Compound; Symmetry; Functional; 58.4 nm reflectivity calculated with time-dependent DFT [%]; 30.4 nm reflectivity calculated with time-dependent DFT [%]; Absorption length at 58.4 nm (TDDFT) [nm]; Absorption length at 30.4 nm (TDDFT) [nm]
rhombohedral Ir15Mo4U; #166; LDA; 32.6; 3.05; 4.0; 9.5